Calculated properties

Compound, Symmetry, Case, Theory, Result
PbZrO3, "R-3c, no. 167", shear strain of +1.5% between the [1-100] and [0001] directions, HSE06, computed band-gap energy 3.55 eV
Mo5Cr, "C2/m, no. 12", [010] axis strained uniaxially by -1%, r²SCAN, volume per atom 14.9 Å^3/atom
KCNO, "Pbcm, no. 57", -, SevenNet-0 (machine-learned potential), volume per atom 17.2 Å^3/atom
LaGa6Al, "P4/mmm, no. 123", "+3% [110] uniaxial strain, lateral dimensions fixed", r²SCAN, uniaxial stress σ (positive in tension) 2.362 GPa
CrSnO2, P63/mmc, spins up-up-down-down, r²SCAN, largest local magnetic moment (spin contribution) 2.756 Bohr magnetons; ΔE relative to the FM-initialised state 1.347 meV per Cr atom
Mn2CuGa, P4/mmm, -, PBEsol, theoretical density 8.154 g/cm³; mean nearest-neighbor separation 2.585 Å; lattice parameter a 3.706 Å; unit cell dimension c 3.605 Å; average of the 12 shortest interatomic distances from the Cu site 2.597 Å
B2 CuSc, Pm-3m, -, PBEsol, heat of formation -0.28 eV/atom
PICl6, "P-42_1m, no. 113", -, HSE06+D3, absorption edge at α = 10 μm⁻¹ 4.731 eV; reflectance (589 nm) 8.572 %; index of refraction at 589 nm 1.828; extinction coefficient at 589 nm 0.000; index of refraction at 193 nm 1.596; extinction coefficient at 193 nm 0.309
Y2Ag, "P-62m, no. 189", under 4 GPa, WC, average DOS within approximately ±0.2 eV of the Fermi level 0.753 states/eV per atom
HfNi6Ge6, "P6/mmm, no. 191", -, r²SCAN, volume per atom 13.2 Å^3/atom
AlB6P7, "R3, no. 146", -, HSE06, volume per atom 12.6 Å^3/atom
POBr3, Pmn21, on the lattice of POCl3, HSE06+D3, me* 1.31 m0